{"compound": "lanthanum copper aluminum germanide La3CuAl3Ge2", "space_group": "P-62m, No. 189", "method": "GGA-PBEsol", "wavenumber of the lowest-lying optical phonon at the Brillouin zone centre (negative if imaginary) [cm⁻¹]": 71.00, "basal-plane ρ_e-ph at 300 K [micro-ohm cm]": 80.63, "phonon-limited resistivity along the c axis at 300 K [micro-ohm cm]": 118.7, "electron-phonon coupling parameter": 0.665, "electron mean free path at 300 K [nm]": 3.046}
{"compound": "CuGa3As2Te2", "space_group": "P-4m2", "method": "DFT-LDA", "elastic stiffness coefficient c44 [GPa]": 42.33, "Hill-averaged Poisson ratio": 0.284, "isotropic aggregate V_P [km s⁻¹]": 4.319, "transverse wave speed c_T in a polycrystalline solid [km s⁻¹]": 2.372, "Debye temperature derived from elastic moduli [K]": 271.7}
{"compound": "wurtzite cadmium sulfide", "method": "GGA-PBEsol", "cell parameter a [angstrom]": 4.133, "lattice parameter c [angstrom]": 6.724, "theoretical density [g/cm³]": 4.824, "avg. NN distance r_NN [angstrom]": 2.526, "average distance from S to its 4 nearest neighbors [angstrom]": 2.528, "measured": "a = 4.136, c = 6.714 Å (hexagonal, 300 K), density 4.82 g/cm³ (hexagonal, 298 K)"}
{"compound": "Cu2GdO2ScTe2", "space_group": "P4mm, No. 99", "method": "r²SCAN", "wavenumber of the lowest-lying optical phonon at the Brillouin zone centre (negative if imaginary) [cm⁻¹]": 42.47}
{"compound": "Ba2CaAl2As4", "space_group": "C2/m", "method": "r²SCAN", "conduction-band effective mass [m0]": 0.31}
{"compound": "CaClO6Tl", "space_group": "P312, No. 149", "method": "r2SCAN+D3(BJ)-ATM", "volume per atom [Å^3/atom]": 13}
{"compound": "vanadium molybdenum oxide V2MoO8", "space_group": "Cmm2, No. 35", "system": "-2.25% uniaxial strain along [010], other dimensions held", "method": "HSE", "theoretical smallest direct gap [eV]": 2.666}
{"compound": "titanium niobium tantalum carbide TiNb2TaC4", "space_group": "Pmm2, No. 25", "method": "GGA-PBEsol", "ΔE_f [eV per atom]": -0.8}
{"compound": "I2MoO2", "space_group": "C2/c, No. 15", "system": "at 2 GPa", "method": "rVV10", "electronic DOS in a window of about ±0.2 eV centered on the Fermi energy [states/eV per atom]": 0.196}
{"compound": "Cl2Fe2OS2Sr2", "space_group": "I4/mmm, No. 139", "method": "GGA-PBEsol", "ΔE_f [eV per atom]": -1.4}
{"compound": "Ba-Ag-Pt-Au compound BaAg2PtAu", "space_group": "I4mm, No. 107", "method": "MACE-MPA-0 (machine-learned potential)", "VRH shear modulus G [GPa]": 18.42, "E_Hill [GPa]": 50.04, "elastic stiffness coefficient c11 [GPa]": 76.50, "elastic stiffness coefficient c12 [GPa]": 39.57, "elastic stiffness coefficient c13 [GPa]": 53.50, "elastic stiffness coefficient c33 [GPa]": 95.15}
{"compound": "ScGaAl2N4", "space_group": "P4mm", "system": "at 2 GPa", "method": "GGA-PBEsol", "theoretical smallest direct gap [eV]": 0.627}